Calculated properties

formula & system & theory & mean length of the stretching bonds [Å] \\
\hline
(0001) surface of β-Si₃N₄ bearing 6.0 NH₂ and 6.0 NH per square nanometer & band of the Si-N stretch of NH2 bonded to Si (3 modes per cell) at the reacting site before the step N-H* + Hf(OMe)4 → N-Hf(OMe)3* + MeOH, 1.5 nm² surface cell & DFT (PBEsol) & 1.732 \\